[HSE06 with spin-orbit coupling] monoclinic Na2CdGeS4 in Pc: calculated bandgap energy = 3.50 eV